Computed values

formula	symmetry	method	remark	lowest optical phonon at the zone centre (negative if imaginary) [cm⁻¹]
Cr$_{6}$Rh$_{5}$Pt	No. 71	PET-OMat-S (machine-learned potential)	-	94.69
Ca$_{3}$Pt$_{2}$In$_{3}$	No. 189	DFT (PBEsol)	-	50.71
ScRhAu2	I-4m2	DFT (PBEsol)	-	108.9
V$_{3}$Ru$_{4}$Zn	No. 166	DFT (PBEsol)	-	133.8
Bi$_{2}$Ge$_{2}$O$_{7}$	No. 12	DFT (PBEsol)	-	18.52
WPtNi$_{2}$	No. 119	DFT (PBEsol)	-	144.5
Ti$_{2}$VCN$_{2}$	No. 139	SevenNet-0 (machine-learned potential)	-	138.9
Co$_{2}$Ag$_{3}$Cu	No. 156	EAM (force field)	-	44.12
Y$_{2}$InN	No. 63	DFT (PBEsol)	-	62.84
Mn$_{2}$Co$_{3}$Al	No. 65	MACE-MPA-0 (machine-learned potential)	-	127.5
BaSrRu$_{2}$O$_{6}$	No. 121	MACE-MPA-0 (machine-learned potential)	-	-26.45
Mg$_{2}$ZrRh	No. 99	PET-MAD-S 1.6 (machine-learned potential)	doubtful: it relaxed to a cell whose proportions differ from the given one's by over 8%	131.4
Hf2TiS5Se	Cm	rVV10	-	-70.50
Pd$_{3}$Au$_{4}$	No. 71	MACE-MPA-0 (machine-learned potential)	-	45.20
Co$_{2}$Pt$_{6}$Ni	No. 69	MACE-MPA-0 (machine-learned potential)	-	87.98
HfZr$_{2}$Cr$_{2}$N$_{5}$	No. 12	PET-OMat-S (machine-learned potential)	-	112.8
LuCuIn	P-62m	DFT (PBEsol)	-	74.53
Ni$_{2}$CuAl$_{4}$	No. 160	EAM (force field)	doubtful: it relaxed to a cell whose proportions differ from the given one's by over 8%	47.80
Y$_{3}$Pd$_{2}$Ga$_{3}$Ge	No. 189	PET-OMat-S (machine-learned potential)	-	62.06
Sr$_{2}$Ni$_{3}$	No. 164	DFT (PBEsol)	-	49.57
Ti$_{4}$MnCo$_{5}$	No. 123	DFT (PBEsol)	-	73.27
Au$_{5}$Ag$_{4}$Ge	No. 123	DFT (PBEsol)	-	18.43
Ag$_{2}$GeS$_{2}$Te	No. 44	SevenNet-0 (machine-learned potential)	-	22.38
CaAs$_{2}$	No. 62	DFT (PBEsol)	-	53.21